Simulation summary

compound, symmetry, system, functional, remark, result
diamond cubic elemental silicon, #227, "pair made of Al at a substitutional site and an interstitial O atom, charge +1, C2v symmetry, local vibrational mode: the 2nd highest of 3, an asymmetric Si-Al-Si stretch", PBEsol at r²SCAN's lattice, -, harmonic wavenumber for a supercell of 64 lattice sites with single-k-point sampling 528 cm^-1
α-cristobalite SiO2(101) with a single-silanol density of 4.9 nm⁻², -, "band of the Si-O stretch of OH bonded to Si (mixed with the motion of the slab's own bonds; one mode per cell) at the reacting site before the step O-SiH2I* + H2O → O-SiH2(OH)* + HI (earlier: SiH2I2 binds at O-H and loses I as HI), 1.6 nm² supercell", r²SCAN+rVV10, such values missed their lab check in r2SCAN+rVV10, harmonic wavenumber 940 cm^-1; ω_harm (D in place of H) 922 cm^-1